1. (C6H8O2)(Cl2) [P-1, triclinic]: r2SCAN+D4 net magnetization 0.00 μ_B/atom
2. Fe4BP [Pmc2_1, orthorhombic]: r²SCAN net magnetization 1.38 μ_B/atom
3. IrTlGe4 [I4/mcm, tetragonal]: r²SCAN net magnetization 0.00 μ_B/atom
4. BaCo2O4 [P2_1, monoclinic]: r2SCAN+U net magnetization 0.00 μ_B/atom
5. Ta2WRu5B2 [P4/mbm, tetragonal]: r²SCAN net magnetization 0.00 μ_B/atom
6. LaBeBO4 [P6_3, hexagonal]: r²SCAN net magnetization 0.00 μ_B/atom
7. RbMo3S3 [P63/m]: GGA-PBE net magnetization 0.00 μ_B/atom
8. L10 FePd [P4/mmm, tetragonal]: r²SCAN net magnetization 1.75 μ_B/atom [experiment: FePd (disordered fcc, Fm-3m): saturation moment per atom 1.5 μB (298 K, atomically disordered)]